Task: estimate the GGA-PBEsol result for Sn4Pt in Ccce.
Answer: D(E) averaged from about 0.2 eV below to about 0.2 eV above EF 0.315 states/eV per atom

Q: What does PBE+D3(BJ) give for a sheet of InTe in P63/mmc (1 layer)?
A: The mean nearest-neighbor separation is 2.825 angstrom, the height difference Δz between the highest and lowest atoms is 5.607 angstrom and the cell length a is 4.312 angstrom.

Q: What does MACE-MPA-0 (machine-learned potential) give for ScMg3 in Imm2?
A: The formation energy is 0.0 eV atom⁻¹.

Q: What does PW91 give for the (11-20) surface of SnGe2SeTe2 in P3m1 (4.2 Å film)?
A: The EA is 4.0 eV.

Q: What does DFT-LDA give for the (010) surface of Pb2TiSnO6 in Amm2 (12.0 Å film)?
A: The ionization potential (IP) is 5.7 eV.

Task: estimate the HSE06@PBE result for a (100) slab of α-PbO2-type GeO2 in Pbcn (t_film = 4.3 Å).
Answer: calculated direct band gap 3.963 eV
In the lab, bulk GeO2 (rutile, P42/mnm) shows a band gap of 4.68 eV.

Q: What does MACE-MPA-0 (machine-learned potential) give for Al2ScGaN4 in Cm?
A: The θD from elastic constants is 772.2 K.

Q: What does Stillinger-Weber (force field) give for ordered CdSe0.5Te0.5 in P3m1?
A: The modulus of rigidity (Hill average) is 24.31 GPa, the Young's modulus E in the Hill approximation is 62.29 GPa, the C11 is 80.80 GPa, the C12 is 32.26 GPa, the C13 is 28.70 GPa and the C33 is 86.11 GPa.